Crystal, Case, Theory, Remark, Length of the new Si-F bond in the product [Å], Length of the new O-H bond in the product [Å]
amorphous SiO2 with 4.1 F per nm², "etch step (*O)2SiF2 + HF(g) + HF(g) → (*O)SiF3 + *OH + HF(g) (HF breaking the Si-O back bond, with a second HF as the proton's relay; once the site has reacted with 1 HF), at the Si that starts bonded to F at 1.56, F at 1.57, O at 1.60 and O at 1.60 Å, whose 1.60 Å bond breaks, 1.45 nm² cell", r2SCAN+rVV10, "one patch of a glass that a learned potential made; one site of one small amorphous model; the surface is metastable, as it has a lower form", 1.56, 0.97